Simulation summary

| crystal | symmetry | functional | result |
|---|---|---|---|
| MnVK2F6 | Fm-3m | LAK | highest spin moment of any atom 4.593 μB |
| MnRb2F5Br | I4mm | PBEsol+SOC | highest spin moment of any atom 2.747 μB; maximum on-site orbital magnetic moment (absolute value) 0.025 μB |